Computed values

compound; space group; case; method; remark; result
InAlSb2; R3m; +2.25% shear strain between [1-100] and [0001]; PBEsol+D3; without LO-TO splitting; highest zone-center phonon frequency 318 cm⁻¹
GaAl11; Amm2, No. 38; -; PBEsol; -; density of states within about 0.4 eV of the Fermi level 0.387 states/eV per atom